We ran MACE-MPA-0 (machine-learned potential) on Al2InYO6 (space group R3) and found that its enthalpy of mixing ΔH_mix from the R32 end members InAlO3 and YAlO3 is -1.142 meV per atom.